Computed values

Q: What does HSE06 give for rhombohedral Al4C3 (space group R-3m) (+3.38% shear strain between [0001] and [11-20])?
A: The mean electron effective mass is 0.36 m_e.

Q: What does HSE06 give for Ge3NiPt2Zr3 (space group P3m1, #156)?
A: The mean electron effective mass is 0.90 m_e.